DFT results

Y2PtZn5 [P21/m], Ni substituting for Zn (9-fold site), 1 in 20 by DFT (r2SCAN) → lattice constant a 4.095 Å, lattice constant b 8.909 Å, lattice constant c 8.270 Å, mean distance from the doped site to its 9 nearest neighbours 2.692 Å, change in volume per atom -0.699 %